DFT results

formula & symmetry & theory & computed band gap [eV] \\
\hline
Ba$_2$ScIn$_3$O$_8$ & No. 14 & r2SCAN+rVV10 & 3.2 \\
SiPS & No. 52 & HSE06+D3 & 2.7 \\